Calculations on Ca2ZnTe3 in #182 with r²SCAN+SOC (remark: doubtful: the cell and its end members may not have kept one structure) yield a ΔE_mix vs. P63/mmc CaTe and P63/mmc ZnTe of 82.88 meV/atom.